DFT results

## Cu2Sb-type manganese aluminum germanide (P4/nmm), (100)-oriented surface, 5.8 Å thick film
LDA results
remark: doubtful: it includes the strain energy of another functional's geometry
γ_surf: 1.90 J m-2

## monoclinic FeTi2S4 (C2/m), (001)-oriented surface, 10.0 Å thick film
PBE results
remark: doubtful
γ_surf: 1.52 J m-2

## Ta2NbSi6 (C222), (001) surface, 19.8 Å film
PET-OMAD-S (machine-learned potential) results
γ_surf: 2.29 J m-2

## PdNiGe2 (P21/m), (010) surface, 7.1 Å film
PBE results
γ_surf: 1.21 J m-2

## orthorhombic TaWSi4 (Cmmm), (010)-oriented surface, 12.0 Å thick film
optB86b-vdW results
remark: doubtful: it includes the strain energy of another functional's geometry
γ_surf: 2.48 J m-2

## monoclinic Ir2SbAsS2 (P21), (001)-oriented surface, 11.8 Å thick film
PET-OMAD-S+D3(BJ) (machine-learned potential) results
γ_surf: 1.89 J m-2

## orthorhombic In2AlAs2Sb (Imm2), (010)-oriented surface, 6.5 Å thick film
PBEsol results
γ_surf: 0.61 J m-2

## trigonal SnGe2SSe2 (P3m1), (11-20)-oriented surface, 4.0 Å thick film
r2SCAN+rVV10 results
remark: doubtful: it includes the strain energy of another functional's geometry
γ_surf: 0.25 J m-2

## cubic MoCoSi (F-43m), (110)-oriented surface, 7.8 Å thick film
r2SCAN results
remark: doubtful: it includes the strain energy of another functional's geometry
γ_surf: 2.04 J m-2

## monoclinic Ba2LaNbO6 (C2/m), (010)-oriented surface, 6.1 Å thick film
WC results
remark: doubtful: it includes the strain energy of another functional's geometry
γ_surf: 0.98 J m-2

## zinc-blende gallium monoarsenide (F-43m), (110)-oriented surface, 10.0 Å thick film
AM05 results
γ_surf: 0.65 J m-2
observed: surface energy 0.86 J/m² (zinc-blende, (110) face)

## tetragonal AgCuAl2 (P4mm), (110)-oriented surface, 6.0 Å thick film
PBEsol results
remark: doubtful: it includes the strain energy of another functional's geometry
γ_surf: 1.18 J m-2

## orthorhombic indium(II) sulfide (Pnnm), (001)-oriented surface, 3.9 Å thick film
LDA results
remark: doubtful: it includes the strain energy of another functional's geometry
γ_surf: 0.36 J m-2

## tetragonal GaAl2P3 (I-4m2), (100)-oriented surface, 5.8 Å thick film
PET-OMAD-S (machine-learned potential) results
γ_surf: 1.02 J m-2

## orthorhombic ordered Zr0.5Ti0.5Si (Pmc21), (010)-oriented surface, 10.3 Å thick film
PBE results
remark: doubtful: it includes the strain energy of another functional's geometry
γ_surf: 2.24 J m-2

## fcc nickel, (001)-oriented surface, 6.9 Å thick film
revPBE results
remark: doubtful: it includes the strain energy of another functional's geometry
γ_surf: 2.04 J m-2
observed: Ni (Fm-3m): mean surface energy 1.9 J/m²

## rock-salt HfN (Fm-3m), (001) surface, 4.5 Å film
PBEsol results
remark: doubtful: it includes the strain energy of another functional's geometry
γ_surf: 1.94 J m-2

## monoclinic ordered TiSi0.5Ge0.5 (C2/m), (100)-oriented surface, 8.7 Å thick film
WC results
remark: doubtful: it includes the strain energy of another functional's geometry
γ_surf: 1.23 J m-2

## hexagonal WCr2P3 (P-6m2), (11-20)-oriented surface, 9.3 Å thick film
r2SCAN results
remark: doubtful
γ_surf: 2.60 J m-2

## orthorhombic CoNiB2 (Amm2), (010)-oriented surface, 5.8 Å thick film
LDA results
remark: doubtful: it includes the strain energy of another functional's geometry
γ_surf: 3.37 J m-2

## trigonal GaBP2 (P3m1), (11-20)-oriented surface, 7.0 Å thick film
PBEsol results
γ_surf: 0.62 J m-2

## rhombohedral KYS2 (R-3m), (11-20)-oriented surface, 4.1 Å thick film
PBEsol results
remark: doubtful: it includes the strain energy of another functional's geometry
γ_surf: 0.56 J m-2

## hexagonal trilithium phosphide (P63/mmc), (10-10)-oriented surface, 7.3 Å thick film
PBEsol results
γ_surf: 1.39 J m-2

## L12 AlFe3 (Pm-3m), (111) surface, 8.3 Å film
PBE results
remark: doubtful: it includes the strain energy of another functional's geometry
γ_surf: 2.05 J m-2